Simulation summary

[scalar-relativistic LDA] pair of neutral Ar and Xe atoms in vacuum, lowest-energy electronic solution found, vs. two non-interacting atoms (remark: the same calculation in r2SCAN missed its lab check on noble gases' repulsion below 80 eV): interaction energy (0.25 Å apart) = 9989.6 eV, interaction energy (0.3 Å apart) = 6576.8 eV, interaction energy (0.35 Å apart) = 4434.4 eV, interaction energy (0.4 Å apart) = 3116.1 eV, interaction energy (0.45 Å apart) = 2271.3 eV, interaction energy (0.5 Å apart) = 1708.0 eV
[scalar-relativistic CCSD(T)] pair of neutral Mn and Pb atoms in vacuum, lowest-energy electronic solution found, vs. two non-interacting atoms (remark: not checked against measurements; lacks spin-orbit coupling, which matters here): interaction energy (1.6 Å apart) = 16.88 eV, interaction energy (1.8 Å apart) = 6.983 eV, interaction energy (2 Å apart) = 2.391 eV, interaction energy (2.2 Å apart) = 0.297 eV, interaction energy (2.4 Å apart) = -0.594 eV